Calculated properties

| Compound | System | Functional | Remark | Total ionisation cross section σ_ion for 70 eV electrons [Å²] | Total ionisation cross section σ_ion for 100 eV electrons [Å²] | Total ionisation cross section σ_ion for 200 eV electrons [Å²] | Total ionisation cross section σ_ion for 500 eV electrons [Å²] | Total ionisation cross section σ_ion for 1000 eV electrons [Å²] |
|---|---|---|---|---|---|---|---|---|
| gaseous TiH2F | name: fluorodihydridotitanium | binary-encounter-Bethe (BEB) theory on G0W0 levels//ωB97X-D3(BJ) | not checked against measurements; an electronic state is unsure | 5.81 | 5.83 | 4.92 | 3.06 | 1.90 |
| gaseous Rh(SiH3)(CO)3 | name: tricarbonyl(silyl)rhodium | binary-encounter-Bethe (BEB) theory on G0W0 levels//ωB97X-D3(BJ) | not checked against measurements | 19.5 | 19.3 | 15.9 | 9.63 | 5.91 |
| gaseous YMe2(OH) | name: hydroxodimethylyttrium | binary-encounter-Bethe (BEB) theory on G0W0 levels//ωB97X-D3(BJ) | not checked against measurements | 14.5 | 14.0 | 10.9 | 6.38 | 3.86 |
| gaseous CoFCl(tmeda) | name: chlorofluoro(tetramethylethylenediamine)cobalt | binary-encounter-Bethe (BEB) theory on G0W0 levels//ωB97X-D3(BJ) | not checked against measurements | 28.9 | 29.0 | 24.3 | 14.9 | 9.24 |
| gaseous P(tBu) | name: (tert-butyl)phosphorus | binary-encounter-Bethe (BEB) theory on G0W0 levels//ωB97X-D3(BJ) | not checked against measurements | 15.7 | 14.9 | 11.5 | 6.56 | 3.93 |
| gaseous Se(NH2)(OiPr) | name: amido(isopropoxo)selenium | binary-encounter-Bethe (BEB) theory on G0W0 levels//ωB97X-D3(BJ) | not checked against measurements | 17.6 | 17.1 | 13.5 | 7.90 | 4.78 |
| gaseous ZnEt(iBu) | name: ethyl(isobutyl)zinc | binary-encounter-Bethe (BEB) theory on G0W0 levels//ωB97X-D3(BJ) | not checked against measurements | 21.1 | 20.6 | 16.7 | 10.2 | 6.31 |
| gaseous Ti(GeH3)Cl3 | name: trichloro(germyl)titanium | binary-encounter-Bethe (BEB) theory on G0W0 levels//ωB97X-D3(BJ) | not checked against measurements | 18.3 | 17.5 | 13.4 | 7.69 | 4.61 |
| gaseous InCl(NMe2)2 | name: chlorobis(dimethylamido)indium | binary-encounter-Bethe (BEB) theory on G0W0 levels//ωB97X-D3(BJ) | not checked against measurements | 24.9 | 24.3 | 19.4 | 11.5 | 7.02 |
| gaseous ScEt3 | name: triethylscandium | binary-encounter-Bethe (BEB) theory on G0W0 levels//ωB97X-D3(BJ) | not checked against measurements | 23.8 | 22.8 | 17.7 | 10.3 | 6.17 |
| gaseous Ge(OEt)2 | name: diethoxogermanium | binary-encounter-Bethe (BEB) theory on G0W0 levels//ωB97X-D3(BJ) | not checked against measurements | 18.7 | 18.3 | 14.7 | 8.66 | 5.26 |
| gaseous BMe3(PMe3) | name: trimethyl(trimethylphosphine)boron | binary-encounter-Bethe (BEB) theory on Hartree-Fock orbitals with an ωB97M-V threshold | not checked against measurements | 23.3 | 22.5 | 17.5 | 10.1 | 6.07 |
| gaseous Si(OMe)2 | name: dimethoxosilicon | binary-encounter-Bethe (BEB) theory on G0W0 levels//ωB97X-D3(BJ) | not checked against measurements | 12.6 | 12.4 | 10.0 | 5.95 | 3.62 |
| gaseous W(O)Me2 | name: dimethyloxotungsten | binary-encounter-Bethe (BEB) theory on G0W0 levels//ωB97X-D3(BJ) | not checked against measurements; a ground state's spin is unsure | 13.8 | 13.4 | 10.7 | 6.29 | 3.82 |
| gaseous FeH2(CO)2 | name: dicarbonyldihydridoiron | binary-encounter-Bethe (BEB) theory on G0W0 levels//ωB97X-D3(BJ) | not checked against measurements | 10.6 | 10.8 | 9.35 | 6.00 | 3.79 |
| gaseous PH2(NHtBu) | name: (tert-butylamino)phosphine | binary-encounter-Bethe (BEB) theory on G0W0 levels//ωB97X-D3(BJ) | not checked against measurements | 18.7 | 18.0 | 14.0 | 8.07 | 4.86 |